LDA predicts that Mg2ZnO3 (I4/mmm) (+1% biaxial strain in the (100) plane) (remark: doubtful) has a hole mass (harmonic mean over directions) of 0.808 m_e.

AM05 gives CuGa2PS2 (I-4m2) (+4.5% uniaxial strain along [001]) a hole mass (harmonic mean over directions) of 0.294 m_e, an energy relative to the unstrained cell of 9.078 meV/atom and a uniaxial stress, positive in tension of 3.526 GPa.

r2SCAN predicts that triclinic Ga₃AuO₆ (#2) (keeping the Sc₃AuO₆ lattice) has a hole mass (harmonic mean over directions) of 2.472 m_e.

r2SCAN+D4 gives triclinic C₅H₄As₂O₃Se₂ (#2) (under 2 GPa pressure) (remark: doubtful) a hole mass (harmonic mean over directions) of 1.882 m_e.